Calculated properties

Formula  System  Theory  Remark  Result
AlSb (F-43m) with Cd replacing 3.12% of the Al atoms (5.4×10²⁰ cm⁻³)  periodic dopant array, charge state q = 0, cell fixed to the undoped r2SCAN+rVV10 lattice, no SOC  TASK on r²SCAN geometries  not checked against measurements  free-hole density normalized to the dopant density (p/N$_{dop}$) 1
AlSb (F-43m) with Be replacing 3.12% of the Al atoms (5.4×10²⁰ cm⁻³)  periodic dopant array, charge state q = 0, cell fixed to the undoped r2SCAN+rVV10 lattice, no SOC  LAK on r²SCAN geometries  not checked against measurements  free-hole density normalized to the dopant density (p/N$_{dop}$) 1
InAlP2 (P-4m2) with Cd on 12.5% of the Al sites (1.4×10²¹ cm⁻³)  ordered alloy, periodic array of neutral dopants, at the undoped r2SCAN lattice, no spin-orbit coupling  HSE06 on r²SCAN geometries  not checked against measurements  free-hole density normalized to the dopant density (p/N$_{dop}$) 1; calculated host bandgap before doping 2.266 eV
crystalline AlAs (F-43m) containing 6.25 Zn_Al impurities per hundred Al sites (1.4×10²¹ cm⁻³)  neutral dopants on a regular lattice, r2SCAN cell of the dopant-free crystal, SOC off  r2SCAN  not checked against measurements  free-hole density normalized to the dopant density (p/N$_{dop}$) 1
crystalline AlAs (F-43m) containing 6.25 Ge_As impurities per hundred As sites (1.4×10²¹ cm⁻³)  neutral dopants on a regular lattice, r2SCAN cell of the dopant-free crystal, SOC off  r2SCAN  not checked against measurements  free-hole density normalized to the dopant density (p/N$_{dop}$) 1
hexagonal 2H-WSe$_{2}$ (P63/mmc) with W sites 4.17% occupied by Zr (6.7×10²⁰ dopants/cm³)  neutral dopants periodically arranged in the layered bulk, cell fixed to the undoped r2SCAN+rVV10 one, spin-orbit interaction omitted  r²SCAN on r²SCAN+rVV10 geometries  not checked against measurements; one dopant per cell can't show mixed charge states  free-hole density normalized to the dopant density (p/N$_{dop}$) 2
crystalline BP (F-43m) containing 6.25 Be_B impurities per hundred B sites (2.7×10²¹ cm⁻³)  neutral dopants on a regular lattice, r2SCAN cell of the dopant-free crystal, SOC off  TASK on r²SCAN geometries  not checked against measurements  free-hole density normalized to the dopant density (p/N$_{dop}$) 1
C-doped InAlP$_{2}$ (P4̅m2), 1.56% C_P, 3.4×10²⁰ cm⁻³  ordered alloy, periodically repeated neutral dopants, lattice constants fixed at the undoped r2SCAN values, no SOC  LAK on r²SCAN geometries  not checked against measurements  free-hole density normalized to the dopant density (p/N$_{dop}$) 1
crystalline BAs (F-43m) containing 3.12 Mg_B impurities per hundred B sites (1.1×10²¹ cm⁻³)  neutral dopants on a regular lattice, r2SCAN cell of the dopant-free crystal, SOC off  r2SCAN  not checked against measurements  free-hole density normalized to the dopant density (p/N$_{dop}$) 1
crystalline AlP (F-43m) containing 6.25 Mg_Al impurities per hundred Al sites (1.5×10²¹ cm⁻³)  neutral dopants on a regular lattice, r2SCAN cell of the dopant-free crystal, SOC off  HSE06 on r²SCAN geometries  not checked against measurements  free-hole density normalized to the dopant density (p/N$_{dop}$) 1; calculated host bandgap before doping 2.284 eV
ZnTe (F-43m) with Sb replacing 3.12% of the Te atoms (5.6×10²⁰ cm⁻³)  periodic dopant array, charge state q = 0, cell fixed to the undoped r2SCAN+rVV10 lattice, no SOC  TASK on r²SCAN geometries  not checked against measurements  free-hole density normalized to the dopant density (p/N$_{dop}$) 1
InAs (F-43m) with Hg replacing 3.12% of the In atoms (5.6×10²⁰ cm⁻³)  periodic dopant array, charge state q = 0, cell fixed to the undoped r2SCAN+rVV10 lattice, no SOC  r2SCAN  not checked against measurements  free-hole density normalized to the dopant density (p/N$_{dop}$) 1
N-doped HfS$_{2}$ (P3̅m1), 1.04% N_S, 3.1×10²⁰ cm⁻³  neutral dopants periodically arranged in the layered bulk, cell fixed to the undoped r2SCAN+rVV10 one, spin-orbit interaction omitted  LAK on r²SCAN+rVV10 geometries  not checked against measurements  free-hole density normalized to the dopant density (p/N$_{dop}$) 1
AlSb (F-43m) with Si replacing 3.12% of the Sb atoms (5.4×10²⁰ cm⁻³)  periodic dopant array, charge state q = 0, cell fixed to the undoped r2SCAN+rVV10 lattice, no SOC  r2SCAN  not checked against measurements  free-hole density normalized to the dopant density (p/N$_{dop}$) 1
CdTe (F-43m) with P replacing 1.56% of the Te atoms (2.3×10²⁰ cm⁻³)  periodic dopant array, charge state q = 0, cell fixed to the undoped r2SCAN+rVV10 lattice, no SOC  TASK on r²SCAN geometries  not checked against measurements  free-hole density normalized to the dopant density (p/N$_{dop}$) 1
AlP (F-43m) with Zn on 6.25% of the Al sites (1.5×10²¹ cm⁻³)  periodic array of neutral dopants, at the undoped r2SCAN lattice, no spin-orbit coupling  TASK on r²SCAN geometries  not checked against measurements  free-hole density normalized to the dopant density (p/N$_{dop}$) 1